Relaxed structures from a DFT study of Cu on Ag's site at the 1/2⟨110⟩ edge dislocation in Ag (Fm-3m)

They can include metastable forms and reference structures, such as a clean host or a free molecule. Learned potentials proposed many of the starting structures, and made any amorphous part.

The defect in the perfect supercell (Ag287Cu), relaxed in PBEsol with the first 48 atoms held:
288
Lattice="22.9323 0 0 11.4661 21.0646 0 0 0 9.93" pbc="T T T"
Ag 5.733 7.022 0
Ag 8.6 7.022 0
Ag 11.466 7.022 0
Ag 14.333 7.022 0
Ag 10.033 2.341 0.828
Ag 18.633 9.362 0.828
Ag 21.499 9.362 0.828
Ag 24.366 9.362 0.828
Ag 21.499 16.384 0.828
Ag 8.6 4.681 1.655
Ag 11.466 4.681 1.655
Ag 20.066 11.703 1.655
Ag 22.932 11.703 1.655
Ag 10.033 0 2.483
Ag 7.166 7.022 2.483
Ag 10.033 7.022 2.483
Ag 12.899 7.022 2.483
Ag 21.499 14.043 2.483
Ag 17.199 9.362 3.31
Ag 20.066 9.362 3.31
Ag 22.932 9.362 3.31
Ag 25.799 9.362 3.31
Ag 10.033 4.681 4.138
Ag 21.499 11.703 4.138
Ag 5.733 7.022 4.965
Ag 8.6 7.022 4.965
Ag 11.466 7.022 4.965
Ag 14.333 7.022 4.965
Ag 10.033 2.341 5.793
Ag 18.633 9.362 5.793
Ag 21.499 9.362 5.793
Ag 24.366 9.362 5.793
Ag 21.499 16.384 5.793
Ag 8.6 4.681 6.62
Ag 11.466 4.681 6.62
Ag 20.066 11.703 6.62
Ag 22.932 11.703 6.62
Ag 10.033 0 7.448
Ag 7.166 7.022 7.448
Ag 10.033 7.022 7.448
Ag 12.899 7.022 7.448
Ag 21.499 14.043 7.448
Ag 17.199 9.362 8.275
Ag 20.066 9.362 8.275
Ag 22.932 9.362 8.275
Ag 25.799 9.362 8.275
Ag 10.033 4.681 9.103
Ag 21.499 11.703 9.103
Ag 8.598 -0.001 0
Ag 11.468 -0.001 0
Ag 14.339 -0.002 -0.001
Ag 17.201 7.02 0.001
Ag 20.066 7.018 0.002
Ag 22.932 7.018 0.002
Ag 25.798 7.02 0
Ag 17.198 14.044 0.001
Ag 20.065 14.044 0.001
Ag 22.933 14.044 0.001
Ag 25.799 14.044 0.001
Ag 28.666 14.044 -0.001
Ag 14.32 21.059 0
Ag 28.678 21.059 0
Ag 1.426 2.328 0.828
Ag 4.295 2.337 0.827
Ag 7.164 2.339 0.827
Ag 12.901 2.339 0.827
Ag 15.77 2.337 0.827
Ag 18.64 2.328 0.828
Ag 21.499 2.326 0.831
Ag 7.167 9.364 0.826
Ag 10.033 9.365 0.826
Ag 12.899 9.364 0.826
Ag 15.766 9.361 0.827
Ag 27.232 9.362 0.827
Ag 10.033 16.421 0.799
Ag 12.9 16.383 0.827
Ag 15.763 16.384 0.829
Ag 18.631 16.384 0.829
Ag 24.367 16.384 0.829
Ag 27.235 16.384 0.829
Ag 30.098 16.383 0.827
Ag 11.443 18.724 1.623
Ag 31.555 18.724 1.623
Ag 2.864 4.677 1.655
Ag 5.732 4.68 1.655
Ag 14.334 4.68 1.655
Ag 17.202 4.677 1.655
Ag 20.067 4.674 1.658
Ag 22.931 4.674 1.658
Ag 8.6 11.708 1.651
Ag 11.466 11.708 1.651
Ag 14.333 11.703 1.654
Ag 17.199 11.703 1.655
Ag 25.799 11.703 1.655
Ag 28.665 11.703 1.654
Ag 14.318 18.723 1.653
Ag 17.192 18.724 1.655
Ag 20.064 18.724 1.655
Ag 22.934 18.724 1.655
Ag 25.806 18.724 1.655
Ag 28.679 18.723 1.653
Ag 7.163 -0.001 2.481
Ag 12.902 -0.001 2.482
Ag 21.499 -0.001 2.493
Ag 4.299 7.02 2.482
Ag 15.767 7.02 2.482
Ag 18.633 7.019 2.483
Ag 21.499 7.018 2.485
Ag 24.365 7.02 2.483
Ag 12.899 14.044 2.481
Ag 15.765 14.044 2.483
Ag 18.631 14.044 2.484
Ag 24.366 14.044 2.484
Ag 27.233 14.044 2.484
Ag 30.099 14.044 2.481
Ag 10.033 14.055 2.472
Ag 12.889 21.058 2.482
Ag 15.76 21.062 2.481
Ag 27.238 21.062 2.481
Ag 30.109 21.058 2.482
Ag 2.863 2.337 3.309
Ag 5.73 2.339 3.309
Ag 8.599 2.34 3.31
Ag 11.467 2.34 3.31
Ag 14.335 2.339 3.309
Ag 17.203 2.337 3.309
Ag 20.067 2.337 3.317
Ag 22.931 2.337 3.317
Ag 5.733 9.362 3.309
Ag 8.6 9.364 3.308
Ag 11.466 9.364 3.308
Ag 14.333 9.362 3.309
Ag 11.463 16.389 3.298
Ag 14.329 16.385 3.313
Ag 17.196 16.385 3.312
Ag 20.065 16.384 3.311
Ag 22.933 16.384 3.311
Ag 25.802 16.385 3.312
Ag 28.669 16.385 3.313
Ag 31.535 16.389 3.298
Ag 4.298 4.68 4.137
Ag 7.166 4.681 4.137
Ag 12.9 4.681 4.137
Ag 15.767 4.68 4.137
Ag 18.633 4.68 4.14
Ag 21.499 4.677 4.143
Ag 24.365 4.68 4.14
Ag 7.167 11.704 4.136
Ag 10.033 11.707 4.133
Ag 12.899 11.704 4.136
Ag 15.765 11.704 4.138
Ag 18.632 11.703 4.138
Ag 24.366 11.703 4.138
Ag 27.233 11.704 4.138
Ag 12.886 18.724 4.138
Ag 15.757 18.724 4.138
Ag 18.629 18.724 4.138
Ag 21.499 18.724 4.138
Ag 24.369 18.724 4.138
Ag 27.241 18.724 4.138
Ag 30.112 18.724 4.138
Ag 32.965 18.724 4.138
Ag 2.862 -0.001 4.963
Ag 5.73 -0.001 4.964
Ag 8.599 0 4.965
Ag 11.467 0 4.965
Ag 14.336 -0.001 4.964
Ag 17.203 -0.001 4.963
Ag 17.199 7.022 4.966
Ag 20.066 7.02 4.967
Ag 22.932 7.02 4.967
Ag 25.799 7.022 4.966
Ag 8.601 14.047 4.959
Ag 11.465 14.047 4.959
Ag 14.329 14.047 4.967
Ag 17.197 14.045 4.966
Ag 20.065 14.044 4.966
Ag 22.933 14.044 4.966
Ag 25.802 14.045 4.967
Ag 28.669 14.047 4.967
Ag 11.463 21.059 4.978
Ag 31.535 21.059 4.978
Ag 1.433 2.34 5.795
Ag 4.299 2.34 5.792
Ag 7.165 2.34 5.792
Ag 12.9 2.34 5.792
Ag 15.767 2.34 5.792
Ag 18.633 2.34 5.795
Ag 21.499 2.329 5.804
Ag 7.167 9.364 5.792
Ag 10.033 9.365 5.791
Ag 12.899 9.364 5.792
Ag 15.765 9.364 5.793
Ag 27.233 9.364 5.793
Ag 10.033 16.385 5.783
Ag 12.889 16.391 5.794
Ag 15.76 16.387 5.795
Ag 18.63 16.385 5.794
Ag 24.369 16.385 5.795
Ag 27.239 16.387 5.795
Ag 30.109 16.391 5.794
Ag 2.867 4.681 6.622
Ag 5.733 4.681 6.62
Ag 14.333 4.681 6.62
Ag 17.199 4.681 6.622
Ag 20.066 4.676 6.624
Ag 22.932 4.676 6.624
Ag 8.601 11.71 6.618
Ag 11.465 11.71 6.618
Ag 14.33 11.707 6.621
Ag 17.198 11.704 6.62
Ag 25.8 11.704 6.621
Ag 28.668 11.707 6.621
Ag 14.319 18.726 6.623
Ag 17.192 18.725 6.621
Ag 20.064 18.724 6.621
Ag 22.934 18.724 6.621
Ag 25.806 18.725 6.621
Ag 28.68 18.726 6.623
Ag 11.443 18.725 6.654
Ag 31.555 18.725 6.654
Ag 1.434 0.001 7.449
Ag 4.297 0 7.447
Ag 7.165 0 7.447
Ag 12.901 0 7.447
Ag 15.769 0 7.447
Ag 18.632 0.001 7.449
Ag 4.3 7.023 7.448
Ag 15.766 7.023 7.448
Ag 18.633 7.02 7.449
Ag 21.499 7.018 7.45
Ag 24.365 7.02 7.449
Ag 15.762 14.047 7.449
Ag 18.631 14.045 7.448
Ag 24.368 14.045 7.449
Ag 27.237 14.047 7.449
Ag 10.033 14.058 7.445
Ag 12.892 14.056 7.448
Ag 30.106 14.056 7.449
Ag 32.965 21.028 7.477
Ag 2.866 2.34 8.277
Ag 5.732 2.34 8.275
Ag 8.599 2.34 8.275
Ag 11.467 2.34 8.275
Ag 14.334 2.34 8.275
Ag 17.2 2.34 8.277
Ag 20.068 2.327 8.28
Ag 22.93 2.328 8.28
Ag 5.734 9.365 8.275
Ag 8.6 9.366 8.274
Ag 11.466 9.366 8.274
Ag 14.332 9.365 8.275
Ag 11.444 16.421 8.284
Ag 14.32 16.39 8.277
Ag 17.193 16.386 8.277
Ag 20.064 16.385 8.276
Ag 22.934 16.385 8.276
Ag 25.805 16.386 8.277
Ag 28.678 16.39 8.277
Ag 31.555 16.421 8.283
Ag 4.3 4.681 9.103
Ag 7.166 4.681 9.103
Ag 12.9 4.681 9.103
Ag 15.767 4.681 9.103
Ag 18.634 4.675 9.105
Ag 21.499 4.673 9.106
Ag 24.364 4.675 9.105
Ag 7.168 11.709 9.101
Ag 10.033 11.711 9.1
Ag 12.898 11.709 9.101
Ag 15.766 11.704 9.102
Ag 18.632 11.703 9.102
Ag 24.366 11.703 9.103
Ag 27.232 11.703 9.102
Ag 12.853 18.724 9.103
Ag 15.749 18.724 9.103
Ag 18.626 18.724 9.103
Ag 21.499 18.724 9.103
Ag 24.372 18.724 9.103
Ag 27.249 18.724 9.103
Ag 30.145 18.724 9.103
Cu 32.965 18.725 9.103
Ag 5.727 -0.002 9.929
Ag 14.332 14.044 9.929
Ag 8.602 14.056 9.926
Ag 11.464 14.057 9.926
Ag 31.554 21.028 9.923
Ag 34.376 21.028 9.923
